First-principles data

InCuGeSiAs₄ (#82) / r2SCAN meta-GGA / formation energy from the elements -0.16 eV atom⁻¹
CuPt₃NiY (#187) / r2SCAN meta-GGA / ω_max(Γ) without LO-TO splitting 293 cm-1 / lowest optical phonon frequency -31 cm-1
PtRb₂TeSe (#44) / r2SCAN meta-GGA / density 5.86 g/cm3 / E_compound − E_competing phases 15 meV/atom / atomization energy per atom 3.39 eV atom⁻¹
ZnLiCsSe₂ (#119) / r2SCAN+rVV10 / formation energy from the elements -1.28 eV atom⁻¹
Al₂Pt₂Ca (#129) / r2SCAN, from the optical spectrum / intraband plasma energy ħω_p 4.10 eV
WZnN₂ (#194) / HSE06 hybrid DFT / E_compound − E_competing phases 18 meV/atom
WAlO₄ (#12) / r2SCAN meta-GGA / ε_inf 5.28 / lowest zone-centre optical mode frequency 158 cm-1 / maximum phonon frequency ω_max at Γ (with NAC) 898 cm-1
NbTaSe₂Cl₂ (#31) / r2SCAN meta-GGA / formation energy from the elements -1.20 eV atom⁻¹
GaTl₂RbF₆ (#225) / r2SCAN meta-GGA (remark: without LO-TO splitting) / highest phonon wavenumber at q = 0 (without LO–TO splitting) 555 cm-1
SnP₂S₆ (#5) / r2SCAN+rVV10 / static ε_r 7.9
Bi₂O₂ICl (#99) / HSE06 hybrid DFT / computed minimum direct band gap 2.87 eV
AgIn5Te8 (P-42m), temperature: 300 / Boltzmann equation in PET-MAD, on a structure that the potential relaxed and DFT didn't / MLIP-BTE fraction of phonon thermal conductivity arising from intermode tunneling at room temperature 4 % / fraction of the scattering of heat-carrying phonons arising from four-phonon (4ph) processes at room temperature in a Boltzmann transport calculation with a machine learning interatomic potential (MLIP) 14 % / phonon mean free path at which the normalized cumulative κ_L reaches 0.5 (BTE with an MLFF, T = 300 K) 51.7 nm
thallium lead triiodide (#63) / r2SCAN+rVV10 / m_h* along the heaviest direction 1.00 m0 / vertical energy spacing from the valence band edge to the next band below 0.20 eV / minimum CB to CB+1 separation ΔE_min around the CBM 0.21 eV / minimum splitting between the top two valence bands near the VBM 0.11 eV / limited DOS effective mass of electrons 0.50 m0
Mo₂NbGe (#131) / r2SCAN meta-GGA / magnetic moment 0.00 μB per atom
SnLiI₃ (#44) / r2SCAN+rVV10 / electron density-of-states effective mass 1.62 m0 / electron effective mass in the lightest direction 0.07 m0 / energy of the next band above the CBM at the same k-point, relative to the CBM 1.31 eV / m*_DOS,h 1.82 m0 / effective hole mass m_h* along the direction of smallest mass 0.21 m0 / m_h* along the heaviest direction 2.08 m0
CaBiBr2 (R-3m) / r2SCAN+rVV10 / computed minimum direct band gap 0.96 eV
CuPS (Pnma) / HSE06 hybrid DFT / computed band gap 0.54 eV
BeTeCl₂ (#119) / r2SCAN+rVV10 / minimum ħω_p over polarizations 0.00 eV / flat-surface absorptance averaged over the solar spectrum 27 % / −ε_1/ε_2 at 1550 nm 3.42 / R(1550 nm) 79 % / absolute reflectance anisotropy between polarizations at 1550 nm 51 points
antimony sulphoiodide (#12), gap: own, wavelength: 589, thickness: 500 / r2SCAN+D4 with independent particles and r2SCAN+D4's gap, at long wavelengths / long-wavelength refractive index (IPA) 3.04 / zero-frequency birefringence at the independent-particle level 0.587; vs experiment: SbSI (phase not stated): refractive index 2.7 (least principal value)
Zn₄SrO₅ (#38), temperature: 300, carriers: electrons, doping: 19 / r2SCAN's bands with HSE06's correction to the gap (without spin-orbit coupling) / computed E_CBM − E_VBM of the bands used 3.04 eV
NaKAs₂Te₄ (#1) / G0W0@r2SCAN / minimum over k of E_c(k) − E_v(k) in r2SCAN-based G0W0 1.97 eV / offset of the smallest direct gap above the band gap in G0W0 starting from r2SCAN 0.38 eV
Sn₂Ta (#70) / r2SCAN meta-GGA / rms Fermi velocity 4.57 10⁵ m/s
MgGa2Se4 (R-3m) / r2SCAN+rVV10 / position of the strongest Raman peak 87 cm-1 / absolute Raman efficiency of the dominant line at wavenumbers greater than 50 cm⁻¹ 2974.9 10⁻⁹ per cm and steradian / total Raman scattering efficiency above 50 cm⁻¹ (excluding LO modes) 5966.8 10⁻⁹ per cm and steradian / integrated intensity of the strongest Raman peak relative to the total above 50 cm⁻¹ (LO modes excluded) 50 % / ω_max(Γ) without LO-TO splitting 329 cm-1
PdLaKO₃ (#12) / r2SCAN+rVV10 / magnetic moment 0.00 μB per atom